How well do first-principles methods describe monoclinic Sc2O3?

Density: calculated: HSE06 4.15 g/cm³; r²SCAN 4.14 g/cm³; PBE 4.06 g/cm³; PBEsol 4.199 g/cm³ | expt.: 4.163 g/cm³ (monoclinic)